Calculated properties

ZrSiO4 (I41/amd, No. 141), Ti(Zr)
functional: hybrid DFT (HSE06)
remark: this charge state isn't settled
distance from the Ti atom to its nearest neighbour, O (charge +2): 1.89 Å
displacement of the Ti atom from the lattice site (charge +2): 0.32 Å
distance from the Ti atom to its nearest neighbour, O (charge -1): 2.14 Å
displacement of the Ti atom from the lattice site (charge -1): 0.00 Å
distance from the Ti atom to its nearest neighbour, O (charge -2): 2.12 Å
displacement of the Ti atom from the lattice site (charge -2): 0.16 Å

gaseous GaCl2(OH), name: dichloro(hydroxo)gallium
functional: PBE0-D3(BJ)//ωB97X-D3(BJ)
remark: not checked against measurements
vertical ionization energy: 11.52 eV
adiabatic ionization energy: 10.98 eV
vertical electron affinity: 0.33 eV
adiabatic electron affinity: 1.54 eV
anion vertical detachment energy: 2.88 eV

AgO (P42/mmc, No. 131), r2SCAN-optimized geometry
functional: LAK
mean Fermi velocity: 4.01 ×10⁵ m/s

Ru (P63/mmc, No. 194), freestanding NW (wire axis ∥ [10-10], D = 1.15 nm), 36 atoms per unit cell
functional: DFT (r2SCAN)
remark: magnetic here, unlike the bulk, perhaps spuriously
mean change in bond length on relaxing from the ideal cut: -1.5 %
largest distance between nuclei across the wire: 10.5 Å

gas-phase reaction SiBrI3 → SiBrI2 + I
functional: a collision-limit estimate on CCSD(T)//PBE0-D3(BJ) with Lindemann falloff
remark: not checked against measurements
log10 of an upper bound on the rate constant in s⁻¹ (300 °C, in 100 Pa of N2): -9.5

single gas-phase pair of neutral H and Kr atoms, lowest electronic state found, relative to the separated-atom limit
functional: scalar-relativistic MP2
remark: not checked against measurements
interaction energy (0.25 Å apart): 468.1 eV
interaction energy (0.3 Å apart): 314.0 eV
interaction energy (0.35 Å apart): 223.1 eV
interaction energy (0.4 Å apart): 165.0 eV
interaction energy (0.45 Å apart): 125.1 eV
interaction energy (0.5 Å apart): 96.16 eV

perovskite-phase SrTiO3 with Ba occupying 4 of the Sr sites in 8 formula units, one quasi-random cell, (111) film at +2% biaxial strain, space group Cc, pseudocubic axes a ≤ b ≤ c
functional: DFT-PBEsol
remark: not checked against measurements; for one orientation of the dopants
lattice constant a: 3.979 Å
lattice constant b: 3.985 Å
lattice constant c: 3.985 Å
volume per formula unit: 63.17 Å³
mean bond angle at the anions that join octahedra: 171.4 degrees
largest deviation of a cell angle from 90°: 1.1 degrees

a shorted capacitor of polar (Pca21) Hf0.5Zr0.5O2 (111) between Rh(111) electrodes, 6 cation planes thick, ordered alloy, fcc Rh strained to fit the film, abrupt single-domain model, polarization counted from cubic fluorite, planes counted from the interface that the polarization points away from
functional: r²SCAN+rVV10
remark: not checked against measurements
mean cation Bader charge in cation plane 1: 2.59 e
mean cation Bader charge in cation plane 2: 2.67 e
mean cation Bader charge in cation plane 3: 2.67 e
mean cation Bader charge in cation plane 4: 2.67 e
mean cation Bader charge in cation plane 5: 2.67 e
mean cation Bader charge in cation plane 6: 2.54 e

bare Si(100) p(2x2) slab with tilted dimers, one impact of a neutral 25 eV Cl atom, θi = 0° from the normal, aim point 0.1 Å off the topmost Si, impact parameter b = 0.10 Å (top Si) and 1.82 Å (Si, 1.4 Å deep), T_slab = 0 K, depth = 0 at the topmost host atom, positive downward
functional: r²SCAN molecular dynamics
remark: one trajectory, not a mean
distance from the projectile to its nearest atom (at 64.4 fs): 2.87 Å
distance from the projectile to its nearest atom (at 93.5 fs): 2.28 Å
distance from the projectile to its nearest atom (at 169.3 fs): 2.26 Å
distance from the projectile to its nearest atom (at 253.2 fs): 2.08 Å
distance from the projectile to its nearest atom (at 295.9 fs): 2.18 Å
distance from the projectile to its nearest atom (at 379.3 fs): 2.11 Å

coherent epitaxial Al layer on a one-monolayer-thick WSe2 sheet, 3-layer film
functional: r²SCAN+rVV10
work function: 4.63 eV
shortest distance from the first layer to substrate Se: 2.99 Å
Bader charge per atom of the first layer: 0.07 e
magnitude of the top layer's Hirshfeld spin moment per atom: 0.00 μB

In-Ga-Zn oxide (amorphous, 5:1:6 metal atomic ratio), Zn atom (bonded to 5 O at 1.95 to 2.29 Å), undefected host, quenched structure no. 3
functional: HSE06 on r²SCAN geometries
remark: such values missed their lab check; a learned potential made the glass
quadrupole coupling C_Q of ⁶⁷Zn: 21.1 MHz

TiSi2 (Fddd, No. 70), W replacing Ti at a stacking fault with (001) fault plane, 1/4[110] translation, with b the shortest axis and c the longest
functional: DFT (r2SCAN)
Bader charge of W (on the site nearest the fault plane): 0.14 e
distance from W to its nearest atom (on the site nearest the fault plane): 2.558 Å
Bader charge of W (far from the fault): 0.14 e
distance from W to its nearest atom (far from the fault): 2.557 Å
relaxation volume (far from the fault): -3.1 Å³

perovskite-phase SrTiO3 with Ca occupying 4 of the Sr sites in 8 formula units, (001)-oriented film, +3% biaxial epitaxial strain, one SQS supercell, Pm symmetry, apc ≤ bpc
functional: DFT-PBEsol
remark: not checked against measurements; the perovskite cell's tilts and polarity may come from its cation order; for one orientation of the dopants; omits the quantum motion that keeps real SrTiO3 non-polar; includes local shifts around the defects
mean polar displacement of Ti along a: 0.201 Å
mean polar displacement of Ti along b: 0.143 Å
mean polar displacement of Ti along c: 0.000 Å

clean GaN(10-10) surface, reaction SiH2Cl2(g) → SiH2Cl* + Cl* (dissociative adsorption; SiH2Cl goes to the N atom and Cl to the Ga atom) at two bonded surface atoms (bare Ga and bare N), cell cross-section 1.32 nm² parallel to the surface
functional: ωB97M-V//r²SCAN+rVV10
remark: not checked against measurements
reaction energy (from the separated reactants to the product): -3.08 eV

amorphous SiO2 with 4.1 OH/nm², reaction O-H* + MoCp2H2 → O-MoH(C5H5)2* + H2 (MoCp2H2 = bis(cyclopentadienyl)dihydridomolybdenum) at a full inhibitor layer of (dimethylamino)trimethylsilane (bound by SiMe3(NMe2) + H* → SiC3H9* + C2H7N; 2.8 per nm²), less one molecule per cell,, at a gas pressure of 10 Pa, in a 1.45 nm² simulation cell
functional: transition-state theory on r²SCAN+rVV10
remark: not checked against measurements; a spectator ligand has slipped on or left its metal; one patch of a glass that a learned potential made; the slab has a lower form; with estimated vibrations
Arrhenius activation energy of the reaction from the adsorbed state (250 °C): 2.42 eV
log10 of the prefactor of the reaction from the adsorbed state in s⁻¹ (250 °C): 12.7
log10 of the rate constant of the reaction from the adsorbed state in s⁻¹ (250 °C): -10.6
log10 of the reverse rate constant in s⁻¹ (250 °C): -5.5
log10 of the reaction probability per collision (250 °C): -21.9

Ti2SnC MAX phase (P63/mmc, No. 194), r2SCAN-optimized geometry
functional: r²SCAN + spin-orbit coupling
mean Fermi velocity: 5.68 ×10⁵ m/s

tetragonal (P42/nmc) ZrO2 with Ge on 6.25% of the cation sites, clamped to the polar phase's (111) plane at +1% biaxial strain, in its own lowest orientation, one quasi-random Zr30Ge2O64 cell
functional: DFT-PBEsol
remark: not checked against measurements
mean optical permittivity: 5.48

clean Mo(110) surface, Ta atom (in Cl3Ta; bonded to 3 Cl, and to 4 Mo of the surface) of reacted TaCl5 (split into Cl3Ta (on Mo) and 2 × Cl (on Mo)), surface coverage 0.89 nm⁻²
functional: r²SCAN on r²SCAN+rVV10 geometries
remark: other products may be lower
Bader charge of Ta (ground state): 1.39 e
Bader charge of Ta (with the core hole, counting its charge): 0.86 e
adsorbate's gain of Bader electrons with the core hole (which overstates the charge transfer): 1.36

monoclinic HfO2 (P21/c, No. 14), V(O)–Sn(Hf) center, charge 0, on the O site with 3 Hf at 2.04 to 2.14 Å, atom: Hf with 6 O at 2.02 to 2.16 Å, 2.2 Å from the defect
functional: PBEsol ΔSCF on r²SCAN geometries
remark: such values missed their lab check, which had only other elements; the frozen core may make Hf's shifts 10 to 20% too large
core-level Hf 4f binding-energy shift (relative to the perfect crystal): 0.22 eV

O2/OH:4H-SiC(0001), with each top-layer Si bonded to a single OH, molecular adsorption, coverage 1.02 nm⁻²
functional: RPBE-D3//r²SCAN+rVV10
remark: not checked against measurements; an idealized termination
adsorption energy (negative if bound): -0.09 eV

elementary step Rh(CH3CH(CH2)CH3)F5* → RhF5* + CH3CH(CH2)CH3* over Al–Rh-terminated RhAl(110)
functional: harmonic transition-state theory on RPBE//rev-vdW-DF2
remark: only an estimate, as no saddle converged; a reactant or product has no intact minimum
log10 of the backward rate constant in s⁻¹ (300 °C, per site at unit coverages): -7.2

S at the Cu(111)/bilayer graphene coincidence interface, one solute per 0.66 nm² of interface, 12:13 surface-cell match, rotation angle 16.1°, graphene under -1.5% and -1.5% in-plane strain
functional: r²SCAN+rVV10
remark: the same calculation in r2SCAN missed its lab check; an idealized interface, with no sites tried inside the graphene
Rice-Wang change in the work of separation per solute atom (negative if embrittling) (solute on the graphene fracture surface): 3.55 eV
change in the work of separation per area (solute on the graphene fracture surface): 0.86 J/m²

amorphous TiO2 with 4.1 OH/nm², reaction [C2H5O]* + MoCl5 → Cl* + [C2H5O]MoCl4 at a full inhibitor layer of ethanol (bound by EtOH + OH* → C2H5O* + H2O; 4.1 per nm²), less one molecule per cell,, at a gas pressure of 10 Pa, in a 1.46 nm² simulation cell
functional: transition-state theory on rev-vdW-DF2//r²SCAN+rVV10
remark: not checked against measurements; from a constrained structure, not a true saddle; one patch of a glass that a learned potential made; the products lie above the transition state; with estimated vibrations
Arrhenius activation energy of the reaction from the adsorbed state (400 °C): 0.50 eV
log10 of the rate constant of the reaction from the adsorbed state in s⁻¹ (400 °C): 9.4
log10 of the reaction probability per collision (400 °C): -0.3

the reaction CH3CCH* → CH3CC* + H* on Si-terminated PtSi(011) (axes b < a < c)
functional: optB88-vdW//rev-vdW-DF2
remark: the same calculation in rev-vdW-DF2 missed its lab check
activation barrier from the adsorbed reactant: 2.01 eV
energy of the transition state relative to the gas-phase reactant: -0.21 eV